Simulation summary

formula, space group, system, theory, remark, result
L11 CuPt, R-3m, under an applied pressure of 9 GPa, DFT (r2SCAN), -, volume 13 Å³ per atom
tetragonal TiCdLiNaO4, I-4, under biaxial strain of -3% in the (001) plane, M08-SO, -, calculated smallest direct gap 7.658 eV
tetragonal TlRb3Cl4, I4/mmm, -, PET-OMat-S+D3(BJ) (machine-learned potential), -, formation energy -2.0 eV per atom
orthorhombic GaIn4BSb6, C222, -, DFT (PBEsol), -, density of states within about 0.4 eV of the Fermi level 0.093 states/eV per atom; shear modulus (Hill average) 23.64 GPa; Young's modulus (Hill average) 61.15 GPa; Poisson's ratio (Hill average) 0.293; Vickers hardness (empirical estimate) 3.570 GPa; longitudinal speed of sound in a polycrystal 3.733 km/s
triclinic AlPS2TeSe, P1, 1/1 superlattice, DFT (r2SCAN), -, static dielectric constant 8
rhombohedral TlNaTe2, R-3m, -, PET-OMat-S (machine-learned potential), -, formation energy -0.3 eV per atom
orthorhombic Bi2CaBaO4I2, Amm2, under biaxial strain of +2% in the (001) plane, SevenNet-0 (machine-learned potential), -, volume 25 Å³ per atom
rhombohedral In4ZnCdO8, R3m, -, DFT (r2SCAN), -, volume 13 Å³ per atom
orthorhombic La2BaO4, Cmcm, -, mTASK, -, calculated smallest direct gap 4.440 eV
orthorhombic Sn2CaSrO6, Imm2, lattice fixed to that of SrPbSn2O6, HISS, -, calculated smallest direct gap 4.303 eV
monoclinic Cs2SiS3, C2/m, -, DFT (r2SCAN), -, shortest distance from Cs to its first shell of neighbours 3.479 Å; longest distance from Cs to its first shell of neighbours 3.949 Å
tetragonal AuTiZr2, P4_2/mmc, -, DFT (PBEsol), -, elastic constant C33 262.2 GPa; elastic constant C44 51.23 GPa; Poisson's ratio (Hill average) 0.296; longitudinal speed of sound in a polycrystal 4.840 km/s; transverse speed of sound in a polycrystal 2.603 km/s; elastic Debye temperature 324.8 K
Mg2Zn2STe3, Pmm2, +3% uniaxial strain along [100], HSEsol, -, calculated smallest direct gap 2.059 eV
orthorhombic Sn2Si2Ge3C, Cmm2, -, hybrid DFT (HSE06), doubtful: it includes the strain energy of another functional's geometry, energy of mixing from Sn2Si5C and Sn2Ge5C in the Cmm2 structure -26.86 meV/atom
AgAl5, Pmmm, -, MACE-MPA-0 (machine-learned potential), without LO-TO splitting, highest zone-center phonon frequency 254 cm⁻¹
trigonal AlSc2N3, P-3m1, -, DFT (PBEsol), -, bulk modulus 225 GPa